crystal  system  method  remark  result
Ga dangling bond (backed by three N) with Si in place of the Ga near the interface of SiO2 on the polar faces of GaN  0.6 Å from the SiO2/Ga-face GaN(0001) interface (interface 1), on the GaN side  HISS  one site in one model; a hybrid's energy for a metal is a doubtful reference; not checked against measurements  passivation reaction energy (negative if exothermic) exchanging atoms with Si and α-Ga (Fermi level at mid-gap of GaN) -0.24 eV
a Ga dangling bond (backed by three N) with Si in place of the Ga near the interface of Al2O3 on Al0.25Ga0.75N(0001)  0.8 Å into the Al0.25Ga0.75N from interface 1, the Ga face, (0001), of Al0.25Ga0.75N against Al2O3  DFT (r2SCAN)  one site in one model; the defect moves or rebonds away from this site; its depth differs with its charge; not checked against measurements  passivation reaction energy (negative if exothermic) exchanging atoms with Si and α-Ga (Fermi level at mid-gap of Al0.25Ga0.75N) -0.14 eV